{"formula": "a-Al2O3–SnO2–In2O3 (28.1 mol% Al2O3, 51.9 mol% SnO2, 20 mol% In2O3)", "xc": "r2SCAN with HSE06's shift", "remark": "a learned potential made the glass", "index of refraction at 633 nm": 1.936}
{"formula": "amorphous Nb37La32Zr31 oxide", "xc": "r2SCAN+rVV10", "remark": "a learned potential made the glass", "density [g/cm³]": 5.413, "tensile modulus [GPa]": 86.1, "mean cationic coordination number ⟨CN⟩": 6.46, "mean bond distance [Å]": 2.224, "formation energy [eV atom⁻¹]": -3.41}
{"formula": "a-Ge38Sb23Se39 (at.%)", "xc": "r2SCAN with HSE06's shift", "remark": "a learned potential made the glass", "index of refraction at 1550 nm": 4.043}
{"formula": "amorphous Ta67Zr26Al7 oxide", "xc": "r2SCAN with HSE06's shift", "remark": "a learned potential made the glass", "theoretical Tauc gap energy E_T [eV]": 4.78, "index of refraction at 633 nm": 2.114}
{"formula": "a-SiO2–Al2O3 (88.9 mol% SiO2, 11.1 mol% Al2O3)", "xc": "r2SCAN with HSE06's shift", "remark": "a learned potential made the glass", "theoretical Tauc gap energy E_T [eV]": 7.05, "index of refraction at 633 nm": 1.480}
{"formula": "a-Al2O3–SrO–SiO2 (41.8 mol% Al2O3, 31.2 mol% SrO, 27 mol% SiO2)", "xc": "r2SCAN+rVV10", "remark": "a learned potential made the glass", "density [g/cm³]": 3.213, "tensile modulus [GPa]": 88.1, "mean cationic coordination number ⟨CN⟩": 4.72, "mean bond distance [Å]": 2.014, "formation energy [eV atom⁻¹]": -3.21}
{"formula": "amorphous C75H25 at 2.478 g/cm³", "xc": "r2SCAN+rVV10", "remark": "a learned potential made the glass", "tensile modulus [GPa]": 385, "mean coordination number ⟨r⟩": 3.51, "mean bond distance [Å]": 1.501, "formation energy [eV atom⁻¹]": 0.347, "pressure (−Tr(σ)/3) [GPa]": 9.2}
{"formula": "a-SiO2–CaO–P2O5 (52.6 mol% SiO2, 42.1 mol% CaO, 5.3 mol% P2O5)", "xc": "r2SCAN+rVV10", "remark": "a learned potential made the glass", "density [g/cm³]": 2.742, "tensile modulus [GPa]": 71.2, "mean cationic coordination number ⟨CN⟩": 4.90, "mean bond distance [Å]": 2.005, "formation energy [eV atom⁻¹]": -3.11}
{"formula": "a-Hf0.64Si0.27Zr0.09O1.83N0.12", "xc": "r2SCAN+rVV10", "remark": "a learned potential made the glass", "density [g/cm³]": 7.083, "tensile modulus [GPa]": 121, "mean cationic coordination number ⟨CN⟩": 5.56, "mean bond distance [Å]": 2.016, "formation energy [eV atom⁻¹]": -3.35}
{"formula": "amorphous Co66B29Si5", "xc": "r²SCAN", "remark": "a learned potential made the glass", "density [g/cm³]": 7.843, "mean coordination number ⟨r⟩": 11.8, "mean bond distance [Å]": 2.350, "formation energy [eV atom⁻¹]": -0.0461}
{"formula": "a-SiO2–ZrO2–GeO2 (59 mol% SiO2, 24 mol% ZrO2, 17 mol% GeO2)", "xc": "r2SCAN+rVV10", "remark": "a learned potential made the glass", "density [g/cm³]": 3.089, "tensile modulus [GPa]": 66.7, "mean cationic coordination number ⟨CN⟩": 4.35, "mean bond distance [Å]": 1.766, "formation energy [eV atom⁻¹]": -2.89}
{"formula": "a-HfO2–Nb2O5–Y2O3–SiO2 (50.7 mol% HfO2, 20.4 mol% Nb2O5, 20.4 mol% Y2O3, 8.5 mol% SiO2)", "xc": "r²SCAN", "remark": "a learned potential made the glass", "total dielectric constant (electronic + ionic)": 19.7}
{"formula": "a-Si0.66Ca0.34O1.49N0.11", "xc": "r2SCAN with HSE06's shift", "remark": "a learned potential made the glass", "theoretical Tauc gap energy E_T [eV]": 6.18, "index of refraction at 633 nm": 1.608}
{"formula": "a-TiO2–WO3–HfO2 (59 mol% TiO2, 22 mol% WO3, 19 mol% HfO2)", "xc": "r²SCAN", "remark": "a learned potential made the glass", "total dielectric constant (electronic + ionic)": 19.4}
{"formula": "a-La2O3–TiO2–TeO2 (40.8 mol% La2O3, 11.3 mol% TiO2, 47.9 mol% TeO2)", "xc": "r2SCAN with HSE06's shift", "remark": "a learned potential made the glass", "theoretical Tauc gap energy E_T [eV]": 3.65, "index of refraction at 633 nm": 2.074}
{"formula": "a-Ga9Ge11.5As24Se55.5 (at.%)", "xc": "r2SCAN+D3", "remark": "a learned potential made the glass", "formation energy [eV atom⁻¹]": -0.196}
{"formula": "Ti55Ta35Co10 metallic glass (at.%)", "xc": "r²SCAN", "remark": "a learned potential made the glass", "density [g/cm³]": 9.386, "mean coordination number ⟨r⟩": 12.5, "mean bond distance [Å]": 2.889, "formation energy [eV atom⁻¹]": 0.0849}
{"formula": "a-Sb49Te29Se22 (at.%)", "xc": "r2SCAN+rVV10", "remark": "a learned potential made the glass", "density [g/cm³]": 5.743, "tensile modulus [GPa]": 21.8, "mean coordination number ⟨r⟩": 2.74, "mean bond distance [Å]": 2.823, "formation energy [eV atom⁻¹]": -0.0450}
{"formula": "a-In2O3–ZnO–HfO2 (56.2 mol% In2O3, 29.7 mol% ZnO, 14.1 mol% HfO2)", "xc": "r²SCAN", "remark": "a learned potential made the glass", "total dielectric constant (electronic + ionic)": 17.5}
{"formula": "amorphous Zr64Hf16Al12Si8 oxynitride with 11% N", "xc": "r2SCAN+rVV10", "remark": "a learned potential made the glass", "density [g/cm³]": 5.875, "tensile modulus [GPa]": 139, "mean cationic coordination number ⟨CN⟩": 6.04, "mean bond distance [Å]": 2.085, "formation energy [eV atom⁻¹]": -3.32}
{"formula": "Fe72Si5P23 metallic glass (at.%)", "xc": "r²SCAN", "remark": "a learned potential made the glass", "density [g/cm³]": 6.876, "mean coordination number ⟨r⟩": 11.9, "mean bond distance [Å]": 2.545, "formation energy [eV atom⁻¹]": -0.154}
{"formula": "a-Ga2O3–SnO2 (37 mol% Ga2O3, 63 mol% SnO2)", "xc": "r²SCAN", "remark": "a learned potential made the glass", "total dielectric constant (electronic + ionic)": 13.9}
{"formula": "amorphous Sn37Zn37In26 oxide", "xc": "r²SCAN", "remark": "a learned potential made the glass", "total dielectric constant (electronic + ionic)": 14.9}
{"formula": "amorphous Hf95Al5 oxynitride with 14% N", "xc": "r2SCAN+rVV10", "remark": "a learned potential made the glass", "density [g/cm³]": 9.558, "tensile modulus [GPa]": 162, "mean cationic coordination number ⟨CN⟩": 6.24, "mean bond distance [Å]": 2.105, "formation energy [eV atom⁻¹]": -3.41}